- TiO2 in the rutile structure, (100) film clamped to the lattice of SnO2, space group Pnn2, the ideal rutile cell's axes: PBEsol (remark: not checked against measurements; undoped rutile TiO2 comes out much too soft) mean polar displacement Δ_Ti along a 0.000 Å, mean Ti polar displacement ⟨ub⟩ 0.000 Å, mean Ti polar displacement ⟨uc⟩ 0.313 Å
- tantalum phosphide (space group I4_1md), unsupported 2.28-nm-thick nanosheet with (001) faces, made, asymmetric slab of 16 atomic layers, Ta-terminated top surface: r²SCAN (remark: magnetic here, unlike the bulk, perhaps spuriously) relaxed interlayer distance between layers 1 and 2 from the top 0.764 Å, relaxed interlayer distance between layers 2 and 3 from the top 1.934 Å, relaxed interlayer distance between layers 3 and 4 from the top 0.956 Å
- gaseous WCl6, p = 10 Pa, p(N2) = 100 Pa: unimolecular rate theory on CCSD(T)//PBE0-D3(BJ) (remark: the same calculation in ωB97M-V missed its lab check on main-group rates; spin-orbit coupling is treated only roughly) log k upper limit (base 10, k in s⁻¹) for total one-step unimolecular decomposition at 100 °C -9.3, log k upper limit (base 10, k in s⁻¹) for total one-step unimolecular decomposition at 200 °C -3.7, log k upper limit (base 10, k in s⁻¹) for total one-step unimolecular decomposition at 300 °C -0.4, log k upper limit (base 10, k in s⁻¹) for total one-step unimolecular decomposition at 400 °C 1.6, temperature at which the upper bound on the total single-step unimolecular decomposition rate constant reaches 0.01 s⁻¹ 245 °C
- the aqueous cleavage of the Si-C bond of Si(CH2SiH3)2F-CH2SiH3 (a cluster model of SiC or SiCO) by OH⁻, 3 further explicit waters, etchant at 1 mol/L, associative path: ωB97M-V/SMD//B3LYP-D4 (remark: this method missed its lab check) ΔE‡_elec(gas) contribution to ΔG‡ (25 °C) -55.8 kJ/mol, continuum solvation component of the Gibbs free energy barrier at 25 °C 91.7 kJ/mol, zero-point energy contribution to the Gibbs free energy of activation at 25 °C 9.8 kJ/mol, finite-temperature enthalpy correction to the Gibbs free energy barrier (without ZPVE) at 25 °C -1.7 kJ/mol, −TΔS contribution to ΔG‡ at 25 °C 58.6 kJ/mol
- SiHBr3 adsorbate on TaSi2(10-12), Si-terminated: rev-vdW-DF2 (remark: this method missed its lab check on binding energies) harmonic-oscillator adsorption free energy at 10 Pa, 200 °C 0.79 eV, harmonic-oscillator adsorption free energy at 10 Pa, 300 °C 1.05 eV, harmonic-oscillator adsorption free energy at 10 Pa, 400 °C 1.30 eV
- an isolated pair of neutral Nb and Ta atoms, lowest electronic state found, relative to the separate atoms: scalar-relativistic PBE0 (remark: not checked against measurements) energy relative to the separated atoms at R = 0.8 Å 594.7 eV, energy relative to the separated atoms at R = 0.9 Å 353.5 eV, energy relative to the separated atoms at R = 1 Å 211.2 eV
- vitreous HfSiO4, reaction Si-O + H2 → Si-H + H-O of one molecule with one Si-O bond, minimum over the sampled bonds of this type: r²SCAN+rVV10 (remark: this method missed its lab check on reaction energies; a learned potential made the glass; the search is unsure in glasses with a metal; the attacked bond doesn't fully break) ΔE_rxn (vs. free molecule + empty glass, negative = favourable) 0.20 eV
- In-Ga-Zn oxide (amorphous, 1:3:6 metal atomic ratio), Ga atom (bonded to 4 O; 3.97 Å from the defect) at interstitial H (charge -1; as H on metal; nearest metals Zn at 1.6 Å, Zn at 1.7 Å, Ga at 2.3 Å, Zn at 2.8 Å and In at 3.1 Å): LAK on r²SCAN geometries (remark: such values missed their lab check; a learned potential made the glass; usually not the lowest form at this charge) ⁷¹Ga quadrupole coupling constant (C_Q) -17.7 MHz
- H-containing amorphous SiOCN (11 at.% H, simulated as Si40O40N18C10H14), reaction Si-N + H2 → Si-H + H-N of one molecule with one Si-N bond, attack on one representative Si center with 1 O, 2 N and 1 C neighbors, breaking its 1.77 Å bond to the N that bridges 3 Si at 107° and 122° to that bond: rev-vdW-DF2 on r²SCAN+rVV10 geometries (remark: the same calculation in r2SCAN+rVV10 missed its lab check on reaction energies; the glass is a bond-switching model; the attacked bond doesn't fully break) ΔE_rxn (vs. free molecule + empty glass, negative = favourable) 1.43 eV
- free pair of neutral carbon and antimony atoms, lowest electronic state found, unrestricted calculation: scalar-relativistic r²SCAN net number of unpaired electrons at 1.8 Å 1
- the gas-phase dissociative electron attachment e⁻ + CH3CO → CH2=C=O⁻ + H, parent molecule: acetyl radical: B2GP-PLYP-D3(BJ)//ωB97X-D3(BJ) (remark: not checked against measurements) thermodynamic threshold energy at 0 K 2.09 eV
- Al7BN8 (space group Cm), Zr atom occupying an Al lattice site, atomically ordered alloy, substitution at the 4b Wyckoff site, 4 neighbouring N atoms, average site–N distance 1.90 Å: DD-RSH-CAM (remark: the carriers may be the host's own; a charge may not be stable; a further charge may be stable; this method missed its lab check) lowest stable charge state -3 e